Calculated properties

| Crystal | Space group | Case | Theory | Result |
|---|---|---|---|---|
| Fe2P-type Pd2Ge | - | - | r²SCAN | near-Fermi-level density of states (DOS, window half-width ≈ 0.4 eV) 0.226 states/eV per atom |
| chalcopyrite GaCuSe2(110) slab | - | 10.0 Å thick film | PBE | ionisation energy 5.16 eV |
| trigonal indium aluminum arsenide InAlAs2 | P-3m1 | - | PBEsol | near-Fermi-level density of states (DOS, window half-width ≈ 0.4 eV) 0.385 states/eV per atom |
| monoclinic hafnium tungsten molybdenum nitride HfW2MoN4 | Pm | - | PET-OMat-S (machine-learned potential) | ΔHf -0.68 eV/atom |
| diaspore (HAlO2) | Pnma | (010) facet, 5.7 Å thick film | PBEsol | ionisation energy 7.25 eV |
| orthorhombic calcium gallium aluminum antimonide Ca3GaAl2Sb(100) slab | Imm2 | 8.6 Å thick film | r2SCAN+D3(BJ)-ATM | near-Fermi-level density of states (DOS, window half-width ≈ 0.2 eV) 0.338 states/eV per atom |
| 3R-GaSe | - | sheet, 3L | PBE+D3 | average electron effective mass 0.13 m_0 |
| tetragonal intermetallic LaAgAl3 | I4mm | tin-for-aluminum substitution (SnAl) (5-fold site), 1 in every 27 substituted | MACE-MPA-0 (machine-learned potential) | substitution energy 0.00 eV |